Simulation summary

crystal  space group  functional  κ_lat at 300 K from Slack's equation [W/m·K]
tetragonal NaAgIn2Te4  I-4  Slack's formula on r²SCAN+rVV10's elastic constants  0.3
rhombohedral Ba2SrY4O9  R3  Slack's formula on r²SCAN's elastic constants  4.3
Sc3CNF2  P21/m  Slack's formula on r²SCAN+rVV10's elastic constants  5.1
tetragonal NaCuSe  P4/nmm  Slack's formula on r²SCAN's elastic constants  3.2